| Formula | Space group | Case | Functional | Interatomic distance for the most elongated W–W neighbor pair under 0% tensile strain [Å] | Interatomic distance for the most elongated W–W neighbor pair under 1% tensile strain [Å] | Interatomic distance for the most elongated W–W neighbor pair under 2.5% tensile strain [Å] | Interatomic distance for the most elongated W–W neighbor pair under 5% tensile strain [Å] | Interatomic distance for the most elongated W–W neighbor pair under 7.5% tensile strain [Å] | Interatomic distance for the most elongated W–W neighbor pair under 10% tensile strain [Å] |
|---|---|---|---|---|---|---|---|---|---|
| W | Im-3m, #229 | ordered alloy with iridium at a site fraction x = 1/16 on the tungsten sublattice, uncharged W15Ir ordered cell, symmetry Pm-3m, pulled along [100] under uniaxial stress | r2SCAN meta-GGA | 3.184 | 3.218 | 3.268 | 3.354 | 3.441 | 3.533 |